Computed values

At the HSEsol+SOC level, the (10$\bar{1}$0) facet of Sc$_{2}$YS$_{3}$ (#164) (film thickness 9.6 Å) (remark: doubtful: it includes the strain energy of another functional's geometry) shows a surface energy σ of 1.3 J/m2.

At the PET-MAD-S 1.6 (machine-learned potential) level, Cs substituting for Rb in RbCdCO3F (P-6c2) (1 in 6) shows a substitution energy of 0.2 eV.